Calculated properties

- a-WO$_3$ (4.1 OH/nm², model of W native oxide) vs. a-SiO$_2$ (4.1 OH/nm²), initial uptake of bis(tert-butylimido)bis(dimethylamido)molybdenum with no inhibitor, precursor at 10 Pa: transition-state theory on HSE06-D3(BJ)//r2SCAN+rVV10 (no better than guessing on published processes) (remark: r2SCAN+rVV10 missed its lab check on sticking probabilities; first steps on ideal surfaces, not a film's selectivity; one patch of a glass that a learned potential made; the slab has a lower form; this approach missed its lab check on selectivity; uptake on SiO2 may be too high; uptake on oxidised W may be too high) log₁₀ of the uptake-rate ratio of oxidized W to SiO$_2$ at 150 °C 0.0, log₁₀ of the uptake-rate ratio of oxidized W to SiO$_2$ at 250 °C 0.0, log₁₀ of the uptake-rate ratio of oxidized W to SiO$_2$ at 350 °C 0.0